When orthorhombic RbGdMnO$_3$ [Cmcm] is calculated with r²SCAN+U, the formation energy per atom is -2.5 eV/atom.
When orthorhombic Sr$_3$Pd$_3$Al$_2$ [Pnma] is calculated with r²SCAN, the formation energy per atom is -0.7 eV/atom.
When tetragonal AlBiHf2Pt2 [I-42d] is calculated with r²SCAN, the formation energy per atom is -1.0 eV/atom.
When monoclinic LaPS$_4$ [P2$_1$/m] is calculated with r²SCAN+rVV10, the formation energy per atom is -1.3 eV/atom.
When monoclinic SrCuIn [C2/m] is calculated with r²SCAN, the formation energy per atom is -0.3 eV/atom.
We ran r²SCAN+rVV10 on Ca3InSb3 [Pnma] and found that its formation energy per atom is -1.0 eV/atom.
When orthorhombic NiPdPtGa [Pmmm] is calculated with r²SCAN, the formation energy per atom is -0.4 eV/atom.
We ran r²SCAN+rVV10 on orthorhombic CsCdAmTe$_3$ [Cmcm] and found that its formation energy per atom is -1.2 eV/atom.
We ran r²SCAN on triclinic AgF6Si [P-1] and found that its formation energy per atom is -2.6 eV/atom.
When TlLaCdCl6 [P-31c] is calculated with r²SCAN+rVV10, the formation energy per atom is -1.9 eV/atom.
When orthorhombic ZnScCrO$_4$ [Imma] is calculated with r²SCAN+U, the formation energy per atom is -2.7 eV/atom.
We ran r²SCAN on Ag2Al2GeO6 [C2/m] and found that its formation energy per atom is -2.0 eV/atom.